DFT results

At the HSE06 level, PtAg2Cu4 [R3m] (remark: doubtful: it includes the strain energy of another functional's geometry) shows a formation energy of 0.00 eV/atom.

At the r2SCAN level, SrIrSi [P4/nmm] shows a formation energy of -0.82 eV/atom.

According to WC, Hf2Ir6B [Fm-3m] (remark: doubtful: it includes the strain energy of another functional's geometry) has a formation energy of -0.86 eV/atom.

According to PBEsol, MgCdSSe [Pm] has a formation energy of -0.96 eV/atom.